According to r²SCAN+rVV10, the (010) surface of Cs3Y3HgCd2Se9 (space group Cmcm) has an ionisation energy of 3.46 eV. At the r²SCAN+rVV10 level, Ga$_{4}$Bi$_{3}$As (space group P-43m) shows a bulk modulus of 50 GPa. According to DFT-r2SCAN, the point defect C$_{i}$ in GdScO$_{2}$ (space group R-3m) has a relaxation volume Ω$_{rel}$ of an interstitial carbon atom of 5.1 Å³ and a change in total magnetic moment of the cell on adding one C atom of 1.04 μB. According to DFT-r2SCAN, Ag16Hg7RhGe8S32 (space group P1) has an enthalpy of formation of -0.29 eV atom⁻¹.